bare α-Al2O3(0001), C atom (bonded to H and 2 C; one of 5 alike) of intact adsorbed benzene, coverage 0.73 per nm² / HSE06 ΔSCF on r2SCAN+rVV10 geometries / C 1s core-electron binding energy (CEBE) from the adsorbate-free substrate's vacuum level on a scale anchored to one measured line: 290.48 eV
pair of bare Ru(0001) and, as its reference, amorphous SiO₂ with 4.1 OH/nm², initial uptake of tricarbonyl(1,3-cyclohexadiene)ruthenium after the inhibitor trimethoxy(propyl)silane (100 Pa; a layer with a one-molecule gap in each cell wherever it stays), precursor pressure at the surface 10 Pa / transition-state theory on optB88-vdW//r2SCAN+rVV10 (no better than guessing on published processes) (remark: r2SCAN+rVV10 missed its lab check on sticking probabilities; first steps on ideal surfaces, not a film's selectivity; one patch of a glass that a learned potential made; the slab has a lower form; this approach missed its lab check on selectivity; uptake on Ru(0001) may be too high; uptake on SiO2 may be too low) / log10 of the Ru(0001)/SiO₂ uptake rate ratio at 250 °C: 11.6 / log10 of the Ru(0001)/SiO₂ uptake rate ratio at 350 °C: 10.6
gas-phase dissociative ionization e⁻ + BMe2(NHtBu) → BMe(NHtBu) + CH3⁺ + 2 e⁻ / B2GP-PLYP-D3(BJ)//ωB97X-D3(BJ) (remark: not checked against measurements) / thermodynamic threshold (T = 0 K): 13.98 eV
Cl(ads) on bare Cu(111), atomic adsorption, surface concentration 1.14E14 cm-2 / r2SCAN+rVV10 / shortest interfacial Cl-Cu bond, adsorbate Cl to substrate Cu: 2.35 Å
gaseous Al2Cl6, name: aluminium trichloride dimer / ωB97M-V without VV10//ωB97X-D3(BJ) / electric dipole moment: 0.01 D
gaseous AlH3(NCMe), NCMe: acetonitrile / PBE0-D3(BJ) / molecular dipole moment: 8.35 D / HOMO level: -7.16 eV / computed HOMO-LUMO separation: 6.31 eV / E_ZPE: 175.8 kJ/mol / S°_298: 326 J/(mol K) / harmonic frequency of the mode with the highest IR intensity: 1848 cm-1
amorphous InGaZnO4 with 6.9 OH per nm², surface Zn atom (bonded to 4 O; 2.6 Å below the adsorbate-free surface's top heavy atom) beside the adsorbed product of the step O-H* + O-Mg(C5H5)* → (O)2Mg* + CpH (earlier: MgCp2 binds at O-H and loses Cp as CpH), coverage 0.86 per nm² / r2SCAN ΔSCF on r2SCAN+rVV10 geometries (remark: its lab check passed, but had no case like this; one small patch, and a learned potential made the glass; the surface is metastable, as it has a lower form; its calibration, in a metal, may not carry over; the product may have lower forms) / Zn 2p3/2 core-electron binding energy (CEBE) from the adsorbate-free substrate's vacuum level on a scale anchored to one measured line: 1026.35 eV
(Gd, Sc)-codoped Hf₀.₅Zr₀.₅O₂ in the antipolar Pbca structure (6.25% and 6.25% cation substitution, respectively, with compensating vacancies at 3.12% of O sites), relaxed lattice parameters and positions (zero stress), one Hf₁₄Zr₁₄Gd₂Sc₂O₆₂ SQS, no configurational averaging / r2SCAN+rVV10 / mean net Bader charge of Gd: 2.21 e / mean net Bader charge of Hf: 2.72 e / mean net Bader charge of Zr: 2.68 e / mean net Bader charge of Sc: 2.12 e / mean net Bader charge of O: -1.36 e